Calculated properties

crystal  space group  case  method  remark  result
indium titanate (In₂TiO₅)  Cmcm, orthorhombic  V_Ti (q = 0) center, 32-atom cell  TM  -  net spin magnetization integrated over the cell 1.999 Bohr magnetons; highest spin moment of any atom 0.743 Bohr magnetons
O₈Si₃Sn  C2, monoclinic  V_Si (q = 0) center (site 1 of 2), 24-atom cell, from the pure elements  SevenNet-0+D3(BJ) (machine-learned potential)  -  ΔE_f 15.6 eV
Sr2RuTlO6  C2/m  -  PBEsol+DMFT  not the ground state  largest persistent d-electron local moment in the paramagnet 2.409 Bohr magnetons; largest unscreened (instantaneous) d-shell local moment 2.721 Bohr magnetons
Mo₆W  I4/mmm, tetragonal  (101) surface plane, 9.3 Å film  HISS  -  average DOS within approximately ±0.2 eV of the Fermi level 0.563 states/eV per atom
wurtsalt ZnZrN2  P3m1  Ge substituting for N (6-fold site), 1 in 18  MS-B86bl  doubtful: it includes the strain energy of another functional's geometry  substitution energy E_sub 3.5 eV
HfS₂Se₂Sn  P3m1, trigonal  -  HSE06+D3(BJ)  -  calculated widest band gap in the vicinity of the Fermi level 1.232 eV; calculated energy of the lowest unoccupied state relative to the highest occupied state 1.232 eV
Ge₂HfRh₃  P6₃/mmc, hexagonal  Ta_Hf center, 1 in 6  PET-OMat-S (machine-learned potential)  -  substitution energy E_sub 1.4 eV
GaB5P6  Cm  neutral B-on-P antisite (site 2 of 6), 24-atom cell  DFT (PBEsol)  -  average DOS within approximately ±0.4 eV of the Fermi level 0.116 states/eV per atom
Ga₅N₂P₃  Imm2, orthorhombic  -  r2SCAN meta-GGA  -  ΔE_f -0.4 eV/atom
AsBi₂Se  R-3m, rhombohedral  As_Bi (q = 0) center, 28-atom cell, from the pure elements  vdW-DF3-opt2  doubtful: it includes the strain energy of another functional's geometry  ΔE_f 0.5 eV
M-yttrium tantalate  -  Bi_Y center, 1 in 8  HSE06 hybrid DFT  -  unit cell dimension a 6.981 Å; lattice parameter b 11.00 Å; lattice parameter c 5.051 Å; average distance from the dopant site to its 8 nearest neighbors 2.430 Å; volumetric strain based on volume per atom 0.944 %
Mg₃S₅Se₂Zn₄  R3m, rhombohedral  -  DFT (PBEsol)  -  calculated widest band gap in the vicinity of the Fermi level 1.748 eV; calculated energy of the lowest unoccupied state relative to the highest occupied state 1.748 eV
cobalt sulfarsenide (CoAsS)  Pca2₁, orthorhombic  (010) surface plane, 5.5 Å film  r2SCAN+rVV10  -  ionisation energy 5.1 eV
Co₂In₄Sc₃  P-6, hexagonal  V_Co (q = 0) center (9-fold site), 27-atom cell  r2SCAN+rVV10  -  average DOS within approximately ±0.4 eV of the Fermi level 0.545 states/eV per atom; spin polarisation near the Fermi level -17.60 %; net spin magnetization integrated over the cell 0.789 Bohr magnetons; highest spin moment of any atom 1.066 Bohr magnetons
NiSiY  I4₁md, tetragonal  Cu_Ni center, 1 in 10  DFT (PBEsol)  -  substitution energy E_sub 0.4 eV
IrSi₂Ti₂  C2/m, monoclinic  -  DFT (PBEsol)  -  average DOS within approximately ±0.4 eV of the Fermi level 0.627 states/eV per atom
Ta4Pd  Fmmm  (010) surface, 4.5 Å film  HSE06 hybrid DFT  -  WF 4.6 eV
CrIr  Cmmm, orthorhombic  (100) surface plane, 11.4 Å film  r2SCAN meta-GGA  doubtful  average DOS within approximately ±0.2 eV of the Fermi level 0.910 states/eV per atom; spin polarisation near the Fermi level -10.61 %; highest spin moment of any atom 3.419 Bohr magnetons
Bi₂O₇Si₂  C2/m, monoclinic  -  HSE06 hybrid DFT  -  min. internuclear distance 1.623 Å
Au2AgZn  R-3m  (11-20) surface, 8.6 Å film  DFT-LDA  doubtful: it includes the strain energy of another functional's geometry  surface formation energy 1.6 J/m^2
BaSrTe₂  R-3m, rhombohedral  -  TM  -  directionally averaged hole effective mass (harmonic mean) 0.400 m_0
CaLa2Pd  Pnma  (110) surface, 9.0 Å film  r2SCAN-L  -  WF 2.7 eV
L12 titanium trialuminide  -  -  OFR2  -  average DOS within approximately ±0.4 eV of the Fermi level 0.557 states/eV per atom
Mg5Pt4Zn4  P-1  neutral Pt-on-Zn antisite, 26-atom cell  r2SCAN meta-GGA  -  average DOS within approximately ±0.4 eV of the Fermi level 0.273 states/eV per atom